## L10 FeNi
PBEsol results
remark: doubtful: the cell and its end members may not have kept one structure
enthalpy of mixing ΔH_mix with respect to pure Fm-3m iron and Fm-3m nickel: -107.5 meV/atom